Calculated properties

| Compound | Space group | System | Theory | Change in volume [%] |
|---|---|---|---|---|
| Ga2Al4N3Sb3 | P3m1 | at 1.5 GPa | r2SCAN+rVV10 | -2.095 |
| CrMoNb₃N₅ | P3m1 | under 9 GPa pressure | GGA-PBEsol | -2.458 |
| NaAu₂ClBr₂ | P3m1 | under 0.5 GPa pressure | GGA-PBE | -1.785 |
| Mo₂PS₂ | R3̄m | under 1.5 GPa pressure | PBE+D3(BJ) | -1.897 |
| Zr4AlN3 | P63/mmc | at 7.5 GPa | GGA-PBEsol | -3.551 |
| NiCo₂Si₆ | P3̄m1 | under 6 GPa pressure | GGA-PBEsol | -2.932 |
| rutile iridium oxide | - | under 4 GPa pressure | GGA-PBEsol | -1.317 |
| AlTiBi₂O₆ | I4/m | under 12 GPa pressure | LDA | -4.990 |